{"formula": "HgSbP", "sg": "P3m1", "case": "S_Sb center, site fraction 1/9", "xc": "LDA", "remark": "doubtful: it includes the strain energy of another functional's geometry", "energy of substitution [eV]": 0.29}
{"formula": "Pd7In", "case": "(100) film, about 8 Å thick, with Al for the outermost In", "xc": "PBEsol", "⟨d_NN⟩ [Å]": 2.656, "thickness between the outermost atoms [Å]": 6.110, "nearest-neighbour separation between a substitutional atom and the host film [Å]": 2.552}
{"formula": "Hf2SnS5Se", "case": "neutral Se_S center (site 2 of 5) in a sheet, 27-atom supercell", "xc": "HSEsol", "remark": "doubtful", "ionization energy [eV]": 6.87}
{"formula": "Pb4Sn3S5Se2", "sg": "Cm", "case": "neutral Li interstitial, 42-atom cell, from the pure elements", "xc": "GAM", "remark": "doubtful: it includes the strain energy of another functional's geometry", "ΔE_f [eV]": 0.58}
{"formula": "Si", "sg": "P21/m", "case": "(010)-oriented surface, H-passivated thin film, t = 3.8 Å", "xc": "r²SCAN", "excess energy per unit surface area vs. the bulk and free H2 molecules [J m⁻²]": 0.095}
{"formula": "Ti4Pt3NiGe4", "sg": "Amm2", "case": "neutral V_Ge center (next to 4 Pt), 24-atom supercell, referenced to the pure elements", "xc": "PBEsol", "ΔE_f [eV]": 3.79}
{"formula": "Ca2Mg3Au2Ga", "sg": "Cm", "case": "(010)-oriented surface, slab thickness = 4.4 Å", "xc": "r²SCAN", "remark": "doubtful", "N(E) within ~0.2 eV of E_F [states/eV per atom]": 0.732}
{"formula": "PdNi7", "sg": "Fm-3m", "xc": "PBEsol+DMFT", "maximum PM-phase persistent d-shell moment [Bohr magnetons]": 0.418, "largest unscreened (instantaneous) d-shell local moment [Bohr magnetons]": 1.047}
{"formula": "Ca3SeC3", "sg": "P-6m2", "case": "(11-20)-oriented surface, slab thickness = 8.1 Å", "xc": "sX-LDA", "calculated smallest valence-to-conduction band gap at the same k-point [eV]": 1.035}
{"formula": "Sc2ZrTi3Nb2C8", "sg": "C2/m", "xc": "HSE12s+SOC", "N(E) within ~0.4 eV of E_F [states/eV per atom]": 0.123}
{"formula": "Mg4Pd3In", "sg": "P4/mmm", "case": "neutral In_Pd center (site 1 of 3), 32-atom supercell", "xc": "HSE06", "N(E) within ~0.4 eV of E_F [states/eV per atom]": 0.269}
{"formula": "MnFe4", "sg": "Fmmm", "case": "(010)-oriented surface, slab thickness = 5.9 Å", "xc": "SevenNet-0 (machine-learned potential)", "E_surf [J m⁻²]": 1.60}